Al$_{7}$BN$_{8}$ (space group Cm), Ar$_{\mathrm{i}}$ center, ordered alloy, chemical potentials referenced to the elemental phases by hybrid DFT (HSE06) (remark: a lower state may be missing; the guest may have taken a host atom's site; not checked against measurements) → formation energy at the VBM for charge state +3 2.00 eV, formation energy at the VBM for charge state +2 3.08 eV
Aurivillius-phase strontium bismuth tantalum oxide (space group Cmc2$_{1}$), C$_{\mathrm{O}}$ center, substitution at the 8b Wyckoff site, 1-fold coordinated by tantalum, mean distance 1.89 Å, chemical potentials set to those of the pure elements by hybrid DFT (HSE06) (remark: a lower state may be missing; not checked against measurements) → formation energy at the VBM for charge state -2 12.60 eV
Zn$_{7}$MgSe$_{8}$ (space group F$\bar{4}$3m), W$_{\mathrm{i}}$ center, ordered phase of the alloy, optimal growth conditions for incorporation, W chemical potential 0 eV relative to its elemental reference by r2SCAN with HSE06 band edges (remark: a lower state may be missing; an unsure finite-size correction; not checked against measurements) → formation energy at the VBM for charge state +5 2.49 eV, formation energy at the VBM for charge state +4 1.86 eV, formation energy at the VBM for charge state +3 1.78 eV
Ge$_{4}$SeS$_{3}$ (space group P$\bar{1}$), Sn$_{\mathrm{S}}$ center, chemically ordered alloy, 2i position with 3 germanium neighbours averaging 2.43 Å away, growth most favourable to incorporation there, tin and sulfur chemical potentials of -0.47 and -0.6 eV with respect to their elemental values by r2SCAN+rVV10 with HSE06 band edges (remark: not checked against measurements) → formation energy at the VBM for charge state +4 1.78 eV, formation energy at the VBM for charge state +3 1.52 eV, formation energy at the VBM for charge state +1 2.03 eV, formation energy at the VBM for charge state 0 2.34 eV, formation energy at the VBM for charge state -1 3.17 eV, formation energy at the VBM for charge state -2 4.06 eV